Computed values

the reaction CH3C(C)C(C)CH* → CH3CC* + CHCC* on Ru(10-11) by r2SCAN+rVV10//rev-vdW-DF2 (remark: not checked against measurements) → reaction energy (each species adsorbed separately) -0.44 eV
amorphous Al2O3 with 7.2 OH per 100 Å² of surface, reaction O-H* + ZnEt2 → O-ZnEt* + C2H6 (ZnEt2 = diethylzinc), 1.11 nm² supercell, gas pressure 10 Pa by transition-state theory on r2SCAN+rVV10 (remark: this method missed its lab check on sticking probabilities; one patch of a glass that a learned potential made; the slab has a lower form) → log10 of the net rate per site in s⁻¹, ignoring competing reactions (150 °C) 4.4, log10 of the net rate per site in s⁻¹, ignoring competing reactions (250 °C) 4.3, log10 of the net rate per site in s⁻¹, ignoring competing reactions (350 °C) 4.1, log10 of the net rate per site in s⁻¹, ignoring competing reactions (450 °C) 3.8
gas-phase reaction GeH3(NH2) → GeH3 + NH2 by CCSD(T)//PBE0-D3(BJ) (remark: not checked against measurements) → bond dissociation enthalpy at 298 K 349.4 kJ/mol
pyrrole adsorbed on Si(100)-(2×1), with one OH and one H on each dimer, and every OH on the same side of the row, non-dissociative adsorption, θ = 0.85 nm⁻² by HSE06-D3//r2SCAN+rVV10 (remark: not checked against measurements) → adsorption energy (negative if bound) -0.64 eV
ZrO2 (Pca21), interstitial Cu by r2SCAN meta-GGA → Bader charge of the Cu atom (defect charge +3) 1.19 e, Bader charge of the Cu atom (defect charge +2) 1.04 e, Bader charge of the Cu atom (defect charge +1) 0.67 e, Bader charge of the Cu atom (defect charge -1) 0.01 e
porous OSG (SiCOH) with CH3/Si = 2/3 (Si27C18O45H54 cell), one NH3 molecule, one cell's bottleneck site, center-to-nearest-atom distance 1.95 Å in the unperturbed glass, closest contact pair H/H at 2.35 Å, evaluated at the saddle point by r2SCAN+rVV10 (remark: the glass is a bond-switching model; what the saddle joins is unconfirmed; one of the path's saddles is unconfirmed, so the barrier may be too low; a lower path may be missing) → Bader charge of the molecule 0.01 e, longest bond length in the molecule 1.019 Å, largest displacement of an atom of the glass 1.33 Å, strain energy of the glass 0.06 eV
tetragonal (P42/nmc) Hf0.5Zr0.5O2 with Co on 6.25% of the cation sites and compensating vacancies on 3.12% of the O sites, stress-free, one quasi-random Hf15Zr15Co2O62 cell by r2SCAN+rVV10 → effective coordination number of Co 5.0, mean bond length of Co 2.068 Å, effective coordination number of Hf 6.5, mean bond length of Hf 2.129 Å, effective coordination number of Zr 6.9, mean bond length of Zr 2.157 Å
hydrogenated amorphous silicon carbide (SiC:H) with 42% H (modelled as Si40C44H60), reaction Si-H + H2O → Si-OH + H2 of one molecule with one Si-H bond, at one 1.49 Å bond picked for a low transition state, with the attacked Si bonded to H at 1.49, C at 1.86, C at 1.90 and C at 1.92 Å, and the leaving H to 1 Si by transition-state theory on r2SCAN+rVV10 (remark: not checked against measurements; the glass is a bond-switching model; no tunnelling or back reaction) → log10 of the prefactor in s⁻¹ (including the zero-point term, 25 °C) 13.1, log10 of the rate constant in s⁻¹ (once the molecule is beside the bond, 400 °C) -0.1, log10 of the rate per bond in s⁻¹ (in equilibrium with the gas at 1 bar, 400 °C) -3.2, log10 of the prefactor in s⁻¹ (including the zero-point term, 400 °C) 12.0, log10 of the rate constant in s⁻¹ (once the molecule is beside the bond, 900 °C) 4.7, log10 of the rate per bond in s⁻¹ (in equilibrium with the gas at 1 bar, 900 °C) 0.7
F_Si in TiSi(210) (Si/Ti-terminated, site depth 5.0 Å), axes b < c < a, F relaxes off the site by rev-vdW-DF2 (remark: this method missed its lab check on pure metals) → substitution energy (F taken from gaseous HF minus ½ H2, Si returned to solid Si) 1.41 eV
a-ZrO2/a-Al2O3 interface with a nearby oxygen vacancy, 0.1 Å into the amorphous Al2O3 from interface 1, total charge +1, reaction: H in the O vacancy → the vacancy + H on a nearby anion by r2SCAN + harmonic transition-state theory (remark: one path at one site in one model; an end point may not be fully relaxed; only H's modes are counted; no tunnelling; not checked against measurements) → kinetic isotope effect on the reverse rate, hydrogen over deuterium (at 125 °C) 4.7, kinetic isotope effect on the reverse rate, hydrogen over deuterium (at 400 °C) 2.7
MoCl5* → MoCl4* + Cl* on Mo(110) precovered with 3.6 C2H5/nm², 1.12 nm² surface supercell by r2SCAN+rVV10//rev-vdW-DF2 (remark: the same calculation in rev-vdW-DF2 missed its lab check on clean surfaces' barriers; only an estimate, as no saddle converged; further bonds break past the saddle) → energy of the transition state relative to the gas-phase reactant -6.05 eV
methylated amorphous SiO2 (a model of SiOCH), with 2.8 Si-CH3 and 1.4 OH per nm², carrying the product of C-H* + RuO4 → C-(RuO4·H)*, reaction RuO2(OH)(μ-O)* + H2 → RuHO(OH)2(μ-O)*, 1.45 nm² cell by r2SCAN+rVV10 (remark: one patch of a glass that a learned potential made; the slab may have a lower form) → H-O distance at the transition state (a bond that the reaction forms) 1.37 Å, Ru-H distance at the transition state (a bond that the reaction forms) 1.81 Å, H-H distance at the transition state (a bond that the reaction breaks) 0.98 Å, lower bound on the transition state's imaginary frequency 1619 cm-1, zero-point correction to the transition-state energy (relative to the separated reactants) 0.11 eV